DFT results

r²SCAN+rVV10 gives GaAgTeSe in Cc (at 300 K) a median mean free path Λ of thermal energy carriers of 14 nm, a median group velocity vg of the heat carriers of 1.5 km/s and a median lifetime of heat-carrying phonons of 8.0 ps.

DFT-r2SCAN predicts that ordered ZnSe₀.₇₅S₀.₂₅ in P-43m (at 300 K) has a median mean free path Λ of thermal energy carriers of 260 nm, a median group velocity vg of the heat carriers of 2.5 km/s and a median lifetime of heat-carrying phonons of 93 ps.

r²SCAN+U predicts that SrVMoO6 in P1 (at 600 K) has a median mean free path Λ of thermal energy carriers of 8.8 nm, a median group velocity vg of the heat carriers of 3.1 km/s and a median lifetime of heat-carrying phonons of 2.5 ps.

r²SCAN+rVV10 gives BaSnP2Se8 in P-3 (at 300 K) a median mean free path Λ of thermal energy carriers of 2.9 nm, a median group velocity vg of the heat carriers of 1.5 km/s and a median lifetime of heat-carrying phonons of 2.2 ps.

DFT-r2SCAN gives Ru₂Lu₂O₇ in Fd-3m (at 300 K) a median mean free path Λ of thermal energy carriers of 48 nm, a median group velocity vg of the heat carriers of 3.0 km/s and a median lifetime of heat-carrying phonons of 15 ps.

DFT-r2SCAN predicts that tetragonal scheelite VBiO₄ in I4₁/a (at 300 K) has a median mean free path Λ of thermal energy carriers of 0.97 nm, a median group velocity vg of the heat carriers of 2.1 km/s and a median lifetime of heat-carrying phonons of 0.50 ps.

DFT-r2SCAN gives NaTbS2 in R-3m (at 300 K) a median mean free path Λ of thermal energy carriers of 20 nm, a median group velocity vg of the heat carriers of 2.3 km/s and a median lifetime of heat-carrying phonons of 8.6 ps.

r²SCAN+U predicts that spinel Co₃O₄ (at 600 K) has a median mean free path Λ of thermal energy carriers of 72 nm, a median group velocity vg of the heat carriers of 4.0 km/s and a median lifetime of heat-carrying phonons of 18 ps.